- AlCa3Na3As4 [P6_3mc], Si_As (4-fold site), 1/16 substitution: r²SCAN lattice parameter a 9.393 Å, lattice constant c 7.215 Å, d_avg (doped site to nearest atom) 2.488 Å, relative variation of the volume per atom 0.328 %
- Co7Rh3 [Cm], Pt_Rh (next to 10 Co and 2 Rh), 1/9 substitution: r²SCAN lattice parameter a 4.470 Å, cell parameter along the b axis 12.97 Å, lattice constant c 4.106 Å, average distance from the dopant site to its 12 nearest neighbors 2.579 Å, relative variation of the volume per atom 0.415 %
- In5ZnPd6 [C2/m]: r²SCAN lattice parameter a 7.901 Å, cell parameter along the b axis 13.74 Å, lattice constant c 4.572 Å, crystal density 10.47 g/cm^3, average nearest-neighbor distance ⟨dNN⟩ 2.742 Å, conventional unit cell angle β 125.3 °
- RhLiKF6 [P312]: r²SCAN lattice parameter a 5.194 Å, lattice constant c 5.829 Å
- Al4SrO7 [C2/c], Zr_Al (site 1 of 2), 1/8 substitution: HSE lattice parameter a 13.31 Å, cell parameter along the b axis 9.317 Å, lattice constant c 5.571 Å, average distance from the dopant site to its 4 nearest neighbors 2.069 Å, relative variation of the volume per atom 4.033 %
- monoclinic Ga2O3, Fe_Ga (6-fold site), 1/16 substitution: r²SCAN lattice parameter a 12.28 Å, cell parameter along the b axis 3.043 Å, lattice constant c 5.814 Å, average distance from the dopant site to its 6 nearest neighbors 2.035 Å, relative variation of the volume per atom 0.462 %
- SnGe4Se2Te3 [R3m]: HSE lattice parameter a 4.133 Å, lattice constant c 54.21 Å, crystal density 5.900 g/cm^3, average nearest-neighbor distance ⟨dNN⟩ 2.792 Å, minimum atomic pair distance r_min 2.688 Å
- AgBGeO4 [I-4], Be_B, 1/4 substitution: r²SCAN lattice parameter a 4.867 Å, lattice constant c 7.066 Å, average distance from the dopant site to its 4 nearest neighbors 1.620 Å, relative variation of the volume per atom -0.115 %